DFT results

When F on O's site in amorphous InGaZnO4 (cooled at 3 K/ps) (at an O site originally bonded to Zn at 1.99 Å, In at 2.03 Å, In at 2.05 Å) is calculated with HSE06 (relaxed in HSE06) (remark: a learned potential made the glass; not checked against measurements; one site in one model), the energy change on filling the oxygen vacancy from ½F$_2$ (charge 0 before and +1 after, Fermi level at the conduction band edge, negative if favourable) is -3.74 eV and the energy change on filling the oxygen vacancy from ½F$_2$ (charge +2 before and +1 after, Fermi level at the conduction band edge, negative if favourable) is -4.67 eV.